First-principles data

Crystal  Symmetry  Case  Method  Remark  Result
tetragonal Pt₈Cu₃Ag  P4̄m2, no. 115  -  HSE06 hybrid DFT  doubtful: it includes the strain energy of another functional's geometry  Pt₂Ag–Pt₂Cu mixing energy (Fd3̄m endmembers as reference) 2.537 meV/atom
Sb2S2Te  R-3m  sheet, 1 layer  r2SCAN+D3(BJ)  -  electron affinity (EA) 4.79 eV
trigonal RbMgSbBr₆  P312, no. 149  Te incorporated on the Br sublattice (TeBr), 5.56% Te substitution  r2SCAN meta-GGA  -  calculated largest Eg near the Fermi energy 2.161 eV; calculated energy separation between the highest filled and lowest empty states 0.835 eV
monoclinic TlHClBr  Cm, no. 8  (010)-oriented surface, thickness t = 15.0 Å  GGA-PBEsol  -  slab thickness d between the centres of the outermost atoms 13.08 Å; shortest nearest-neighbor distance 1.378 Å